Crystal & Functional & Calculated difference between the lowest direct and fundamental band gaps (E$_{dir}$ − E$_g$) in DD-RSH-CAM [eV] \\
\hline
ilmenite-type MgGeO$_3$ & DD-RSH-CAM with spin-orbit coupling & 0.11 \\